Within r2SCAN + T-matrix and Boltzmann transport, B on Hf's site in monoclinic HfO2 (P21/c) (charge +3, B relaxed off the site, like an interstitial beside a vacancy, no free-carrier scattering, 1e20 defects/cm³, 300 K, relaxation-time approximation) (remark: this method missed its lab check on dopants that give free carriers; the defect's scattering is probably a little low; the host's anharmonic force constants fit less well than usual) is found to have a vibrational frequency below which modes carry 50% of the phonon heat flux of 2.0 THz and a MFP below which phonons contribute 50% of the lattice thermal conductivity of 32 nm.
A Sr-on-Ga substitution in β-Ga$_{2}$O$_{3}$ (1×10²⁰ cm⁻³ defects of charge -1 on octahedral gallium sites, 300 K, within the RTA, free-carrier scattering omitted) was studied in HSE06 (partly with r2SCAN force constants) + T-matrix and Boltzmann transport (remark: the same calculation in r2SCAN missed its lab check on dopants that give free carriers; the defect's scattering is probably a little low), where its vibrational frequency below which modes carry 50% of the phonon heat flux equals 2.0 THz and its MFP below which phonons contribute 50% of the lattice thermal conductivity equals 59 nm.
Within HSE06 (partly with r2SCAN force constants) + T-matrix and Boltzmann transport, Nb on Si's site in 4H-SiC (P63mc) (4H polytype, quasi-cubic (k) Si site, neutral, 1 unpaired electron, 1e20 defects/cm³, 300 K, relaxation-time approximation) (remark: the same calculation in r2SCAN missed its lab check; leaves out scattering by the defect's spin or reorientation; rough, as its electronic state depends on the k-points; the force constants are rough) is found to have a vibrational frequency below which modes carry 50% of the phonon heat flux of 5.6 THz and a MFP below which phonons contribute 50% of the lattice thermal conductivity of 98 nm.
Within HSE06 (partly with r2SCAN force constants) + T-matrix and Boltzmann transport, a Zr-on-Mg substitution in periclase (MgO) (1 × 10²⁰ cm⁻³ defects in the +1 charge state, 1 unpaired electron each, at 300 K in the relaxation time approximation, excluding scattering by free carriers) (remark: the same calculation in r2SCAN missed its lab check on dopants that give free carriers; the defect's scattering is probably a little low; leaves out scattering by the defect's spin or reorientation) is found to have a vibrational frequency below which modes carry 50% of the phonon heat flux of 5.8 THz and a MFP below which phonons contribute 50% of the lattice thermal conductivity of 26 nm.
A Re-on-Ga substitution in wurtzite GaN (charge state +2, 2 unpaired electrons, free-carrier scattering neglected, defect concentration 1 × 10²⁰ cm⁻³, T = 300 K, RTA) was studied in HSE06 (partly with r2SCAN force constants) + T-matrix and Boltzmann transport (remark: the same calculation in r2SCAN missed its lab check on dopants that give free carriers; the defect's scattering is probably a little low; leaves out scattering by the defect's spin or reorientation; from a small supercell, whose images affect the defect strongly), where its vibrational frequency below which modes carry 50% of the phonon heat flux equals 1.7 THz and its MFP below which phonons contribute 50% of the lattice thermal conductivity equals 1100 nm.